DFT results

Within HISS, a threefold-coordinated Ge with a dangling bond, bonded to two Ge and one Si, near the interface of SiO2 on strain-relaxed Si0.25Ge0.75(001) (0.5 Å into the Si0.25Ge0.75 from interface 2, total charge -1, reaction: Ge-H + H in a bond of the channel → bare Ge + H2) (remark: one path at one site in one model; the bonds that change differ from those named; the products have a lower arrangement; the same calculation in HSE06 missed its lab check) is found to have an energy of the final state relative to the neutral dangling bond alone, H2 in the gas and an electron at the conduction edge of Si0.25Ge0.75 of 0.00 eV. Within r²SCAN+rVV10, cation-codoped polar orthorhombic HfO2 containing Y (12.5% of cation sites) and Mo (6.25% of cation sites) (stress-free, Hf26Y4Mo2O64 SQS supercell, one configuration) (remark: not checked against measurements) is found to have a cell parameter a of 5.275 Å, a unit-cell edge b of 5.055 Å and a c of 5.076 Å. Within PBEsol + Kubo-Greenwood, the amorphous phase of Ru36Si24O40 (rapidly cooled from the melt, vibrations excluded) (remark: the same calculation in r2SCAN missed its lab check on glasses; the true value may be far higher, owing to localization; glasses richer in Si come out far too low; its elements have begun to separate, so it may depend on the cell's size; a learned potential made the glass) is found to have a residual resistivity ρ_0 of 472 μΩ cm. Within rev-vdW-DF2//r²SCAN+rVV10, the etch step (*Ge)(*Si)(*SiH)GeH + HCl(g) → (*Ge)(*SiH)GeHCl + *SiH (HCl breaking the Ge-Si back bond) on (2×1) Si0.5Ge0.5(100) with one hydrogen atom chemisorbed on each atom of the surface dimers (reacting Ge (pre-reaction bonds Ge–H 1.54, Ge–Si 2.40/2.46, Ge–Ge 2.44 Å), 2.40 Å bond broken, 1.22 nm² slab cell) (remark: not checked against measurements; one random arrangement of the alloy) is found to have a ΔE_ads prior to reaction (< 0 when bound) of -0.18 eV and a reaction energy ΔE_r (product relative to isolated reactants) of 0.00 eV.